DFT results

α-aluminum(III) oxide [R-3c, no. 167], C_{i} center, N↑ − N↓ equivalent to 1 μB at q = +1 and 0 μB at q = 0, higher-lying local minimum at q = +1 by HISS (remark: one charge is never the lowest (negative U); such values missed their lab check) => PL FWHM (0 K, electron capture, initial charge +1) 0.87 eV, emission FWHM at 0 K for hole capture in charge state 0 0.83 eV
clean, distorted cubic TaN(100) surface, surface N atom (bonded to Ta, and to C of the adsorbate; 1.6 Å above the adsorbate-free surface's top heavy atom) beside reacted CO (turned into CNO (with N from the slab, on Ta)), adsorbate coverage of 0.65 per nm² by PBEsol ΔSCF on r2SCAN+rVV10 geometries (remark: its lab check passed, but had no case like this; the thin slab distorts; the surface is metastable, as it has a lower form; includes a rearrangement of the slab; the slab is probably too thin, so it may be 0.4 eV off; other products may be lower) => BE(N 1s) relative to the Fermi edge with single-line experimental calibration 398.68 eV, nitrogen 1s core-electron binding energy shift (ΔCEBE) from the same level in the substrate 0.04 eV
ZnInGaO4 [R3m], V on Zn's site, ordered model, charge +3, no free-carrier scattering, 1e20 defects/cm³, averaged over directions by HSE06 (partly with r2SCAN force constants) + T-matrix and Boltzmann transport (remark: the same calculation in r2SCAN missed its lab check on dopants that give free carriers; the defect's scattering is probably a little low; the real, disordered material conducts heat much less well) => 200 K lattice thermal conductivity 26.4 W/mK, 400 K lattice thermal conductivity 13.1 W/mK, 600 K lattice thermal conductivity 8.95 W/mK
gaseous AsCl2(OH) by PBE0-D3(BJ) => R(As-Cl), central atom-ligand 2.186 angstrom, R(As-O), central atom-ligand 1.752 angstrom, intrinsic atomic orbital charge on the central As 1.00 e, Bader partial charge on the As centre 1.56 e
diffusion of the Co self-interstitial along the coincidence interface of Si-terminated CoSi2(111) with Ru(0001), 7:13 surface unit cells, twist angle 5.2°, in-plane strain in Ru of 2% and 2% by RPBE (remark: the same calculation in r2SCAN missed its lab check; an idealized interface) => migration barrier Em, [-101] direction 2.25 eV, migration barrier Em, [1-21] direction 2.25 eV, minimum migration barrier over directions, relative to the bulk value -0.08 eV, migration barrier in the easiest direction minus the bulk's, plus the segregation energy -0.47 eV
the reaction SiN(CH3)2* + H* → HN(CH3)2* + Si* on Si-terminated tetragonal MoSi2(112) by RPBE//rev-vdW-DF2 (remark: not checked against measurements) => surface reaction energy ΔE, each adsorbate in its own cell -0.20 eV
a free-standing (001) film of 6 cation layers cut from polar orthorhombic (Pca21) Hf0.5Zr0.5O2, polar axis c, Hf and Zr in alternate planes, 1×2 cell, with 1 × (F⁻ added on the positive face and O replaced by F on the negative face) per 53 Å² cell by r2SCAN+rVV10 (remark: the same calculation in HSE06 missed its lab check; the k-mesh can miss a band edge) => bulk-referenced ionization potential of the positively polarized surface 8.08 eV, ionisation energy I from bulk Ev at the surface with negative bound charge 8.18 eV
CH3CH(CH3)NCH adsorbed on Si-terminated CoSi2(111) by rev-vdW-DF2 => shortest C–Co bond length between adsorbate and surface 1.91 angstrom, shortest N–Si bond length between adsorbate and surface 1.83 angstrom, longest C-N bond length in the adsorbate 1.48 angstrom, d_max(C-C) within the adsorbate 1.53 angstrom